{"formula": "RhAuAl2", "sg": "Amm2", "case": "197Au Mössbauer spectrum", "xc": "r2SCAN", "QS(Au) [mm/s]": 1.49, "principal EFG component Vzz at the Au site [×10²¹ V/m²]": 12.8, "ηQ(Au)": 0.78}
{"formula": "Au2Y3Ge4", "sg": "C2/m", "case": "197Au Mössbauer effect", "xc": "r2SCAN", "QS(Au) [mm/s]": 2.21, "principal EFG component Vzz at the Au site [×10²¹ V/m²]": 20.8, "ηQ(Au)": 0.11}
{"formula": "Ir2PdF9", "sg": "P321", "case": "193Ir Mössbauer effect", "xc": "r2SCAN", "QS(Ir) [mm/s]": 2.45, "principal EFG component Vzz at the Ir site [×10²¹ V/m²]": 15.9, "ηQ(Ir)": 0.00}
{"formula": "IrAlSrO6", "sg": "P312", "case": "193Ir Mössbauer effect", "xc": "r2SCAN", "QS(Ir) [mm/s]": 1.72, "principal EFG component Vzz at the Ir site [×10²¹ V/m²]": 10.1, "ηQ(Ir)": 0.80}
{"formula": "Bi2IrMg6", "sg": "P-62m", "case": "193Ir Mössbauer effect", "xc": "r2SCAN", "QS(Ir) [mm/s]": 1.52, "principal EFG component Vzz at the Ir site [×10²¹ V/m²]": 9.83, "ηQ(Ir)": 0.00}
{"formula": "In2AuPt2", "sg": "Immm", "case": "197Au Mössbauer effect", "xc": "r2SCAN", "QS(Au) [mm/s]": 2.89, "principal EFG component Vzz at the Au site [×10²¹ V/m²]": 27.0, "ηQ(Au)": 0.22}
{"formula": "AuSc2YN", "sg": "P4/mmm", "case": "197Au Mössbauer effect", "xc": "r2SCAN", "QS(Au) [mm/s]": -1.24, "principal EFG component Vzz at the Au site [×10²¹ V/m²]": -11.7, "ηQ(Au)": 0.00}
{"formula": "IrRu4V5", "sg": "P4/mmm", "case": "193Ir Mössbauer effect", "xc": "r2SCAN", "QS(Ir) [mm/s]": 0.86, "principal EFG component Vzz at the Ir site [×10²¹ V/m²]": 5.58, "ηQ(Ir)": 0.00}
{"formula": "AuGe13Si17P", "sg": "P1", "case": "197Au Mössbauer effect", "xc": "r2SCAN", "QS(Au) [mm/s]": 5.76, "principal EFG component Vzz at the Au site [×10²¹ V/m²]": 54.2, "ηQ(Au)": 0.10}
{"formula": "BaIrGa", "sg": "P63/mmc", "case": "193Ir Mössbauer spectrum", "xc": "r2SCAN", "QS(Ir) [mm/s]": 2.15, "principal EFG component Vzz at the Ir site [×10²¹ V/m²]": 13.9, "ηQ(Ir)": 0.00}
{"formula": "Zr6Rh5Ir", "sg": "Immm", "case": "193Ir Mössbauer spectrum", "xc": "r2SCAN", "QS(Ir) [mm/s]": 0.32, "principal EFG component Vzz at the Ir site [×10²¹ V/m²]": 2.03, "ηQ(Ir)": 0.32}
{"formula": "BaAuScS3", "sg": "P21/m", "case": "197Au Mössbauer spectrum", "xc": "r2SCAN", "QS(Au) [mm/s]": 2.25, "principal EFG component Vzz at the Au site [×10²¹ V/m²]": 21.1, "ηQ(Au)": 0.21}
{"formula": "IrCr2B2", "sg": "Pnnm", "case": "193Ir Mössbauer effect", "xc": "r2SCAN", "QS(Ir) [mm/s]": 2.35, "principal EFG component Vzz at the Ir site [×10²¹ V/m²]": 14.9, "ηQ(Ir)": 0.39}
{"formula": "Au2Ca6NS", "sg": "P21/c", "case": "197Au Mössbauer effect", "xc": "r2SCAN+rVV10", "QS(Au) [mm/s]": 1.48, "principal EFG component Vzz at the Au site [×10²¹ V/m²]": 12.3, "ηQ(Au)": 0.93}
{"formula": "AuPd3La3", "sg": "C2/m", "case": "197Au Mössbauer effect", "xc": "r2SCAN", "QS(Au) [mm/s]": 2.51, "principal EFG component Vzz at the Au site [×10²¹ V/m²]": 20.8, "ηQ(Au)": 0.95}
{"formula": "AuPd8Si2", "sg": "Immm", "case": "197Au Mössbauer effect", "xc": "r2SCAN", "QS(Au) [mm/s]": 0.26, "principal EFG component Vzz at the Au site [×10²¹ V/m²]": 2.49, "ηQ(Au)": 0.09}